{"formula": "Te diffusion in bulk fcc Ag", "xc": "r2SCAN", "remark": "this method missed its lab check", "Te_Ag–V_Ag pair migration barrier [eV]": 0.67}